Simulation summary

r2SCAN meta-GGA predicts that Mg2PdBi (space group Pmma, #51) has a calculated band gap with SOC of 0.00 eV.